{"compound": "(001) PdAgF4 surface", "space_group": "#14", "system": "5.6 Å film", "method": "r2SCAN", "remark": "doubtful: a missing or small moment may come from starting with too little spin, or none", "density of states within about 0.2 eV of the Fermi energy [states/eV per atom]": 0.922}
{"compound": "(11-20) Nb2CN surface", "space_group": "#187", "system": "6.0 Å film", "method": "PBEsol", "density of states within about 0.2 eV of the Fermi energy [states/eV per atom]": 0.656}
{"compound": "(100) Hf8Si surface", "space_group": "#139", "system": "18.6 Å film", "method": "r2SCAN", "density of states within about 0.2 eV of the Fermi energy [states/eV per atom]": 0.895}
{"compound": "V2RhGa", "space_group": "I4/mmm", "system": "(100) surface, 8.2 Å film", "method": "PBEsol", "density of states within about 0.2 eV of the Fermi energy [states/eV per atom]": 1.044}
{"compound": "WPt5", "space_group": "Cmmm", "method": "PBEsol", "density of states within about 0.2 eV of the Fermi energy [states/eV per atom]": 0.922, "G_Hill [GPa]": 101.8, "VRH Young's modulus [GPa]": 273.6, "Voigt-Reuss-Hill Poisson ratio ν_VRH": 0.344, "polycrystalline longitudinal sound velocity [km/s]": 4.486, "polycrystalline transverse sound velocity [km/s]": 2.187}
{"compound": "Zr2TaC2N", "space_group": "P3m1", "system": "(11-20) surface, 6.5 Å film", "method": "PBEsol", "density of states within about 0.2 eV of the Fermi energy [states/eV per atom]": 0.432}
{"compound": "TiPtGa", "space_group": "P63/mmc", "method": "PBEsol", "density of states within about 0.2 eV of the Fermi energy [states/eV per atom]": 0.597}
{"compound": "(101) Sc2As surface", "space_group": "#129", "system": "13.9 Å film", "method": "HSE06", "density of states within about 0.2 eV of the Fermi energy [states/eV per atom]": 0.627}
{"compound": "L12 Pt3Ag", "space_group": "Pm-3m", "system": "(311) surface, 5.9 Å film", "method": "r2SCAN+SOC", "density of states within about 0.2 eV of the Fermi energy [states/eV per atom]": 1.071}
{"compound": "Y2NiZn", "system": "(110) film, about 10 Å thick, with Sc for the outermost Y", "method": "HSE12", "density of states within about 0.2 eV of the Fermi energy [states/eV per atom]": 0.516}
{"compound": "Ta5Rh4Pt", "space_group": "P4/mmm", "method": "r2SCAN", "density of states within about 0.2 eV of the Fermi energy [states/eV per atom]": 0.696}
{"compound": "Mn2Ge", "space_group": "I4/mmm", "system": "(001) surface, 6.1 Å film", "method": "v2-sregTM", "density of states within about 0.2 eV of the Fermi energy [states/eV per atom]": 0.441, "spin polarization around the Fermi energy [%]": 22.57, "largest atomic spin magnetic moment [μB]": 3.044}
{"compound": "(111) Sr2Rh surface", "space_group": "#225", "system": "8.3 Å film", "method": "HSE06", "density of states within about 0.2 eV of the Fermi energy [states/eV per atom]": 0.845}
{"compound": "Au3CuIn", "system": "(100) film, about 8 Å thick (on the ordered crystal's own axes), with Sn for the outermost In", "method": "LDA", "density of states within about 0.2 eV of the Fermi energy [states/eV per atom]": 0.391}
{"compound": "Sr2Ag", "space_group": "I4/mcm", "system": "(101) surface, 13.2 Å film", "method": "PBEsol", "density of states within about 0.2 eV of the Fermi energy [states/eV per atom]": 0.806}
{"compound": "(11-20) In2TeSe surface", "space_group": "#166", "system": "6.4 Å film", "method": "r2SCAN", "density of states within about 0.2 eV of the Fermi energy [states/eV per atom]": 0.388}
{"compound": "(110) ZrTi2C3 surface", "space_group": "#139", "system": "8.9 Å film", "method": "HSE06", "density of states within about 0.2 eV of the Fermi energy [states/eV per atom]": 0.120}
{"compound": "(110) Sc4AsSe4 surface", "space_group": "#87", "system": "18.0 Å film", "method": "HSE06", "density of states within about 0.2 eV of the Fermi energy [states/eV per atom]": 0.273}
{"compound": "(110) Ru2GeSi surface", "space_group": "#225", "system": "8.4 Å film", "method": "PBEsol", "remark": "doubtful", "density of states within about 0.2 eV of the Fermi energy [states/eV per atom]": 0.474}
{"compound": "(110) Sc3Zn2In surface", "space_group": "#123", "system": "11.7 Å film", "method": "LDA", "density of states within about 0.2 eV of the Fermi energy [states/eV per atom]": 1.022}
{"compound": "(11-20) BaAuO2 surface", "space_group": "#166", "system": "6.3 Å film", "method": "r2SCAN", "density of states within about 0.2 eV of the Fermi energy [states/eV per atom]": 1.714}
{"compound": "(100) BaPtIn3 surface", "space_group": "#107", "system": "9.5 Å film", "method": "r2SCAN", "density of states within about 0.2 eV of the Fermi energy [states/eV per atom]": 0.529}
{"compound": "(100) SrLaNiO4 surface", "space_group": "#107", "system": "5.7 Å film", "method": "r2SCAN", "density of states within about 0.2 eV of the Fermi energy [states/eV per atom]": 0.202, "spin polarization around the Fermi energy [%]": -4.28, "largest atomic spin magnetic moment [μB]": 1.343}
{"compound": "(10-10) PtAg5 surface", "space_group": "#189", "system": "17.0 Å film", "method": "r2SCAN+SOC", "density of states within about 0.2 eV of the Fermi energy [states/eV per atom]": 0.281}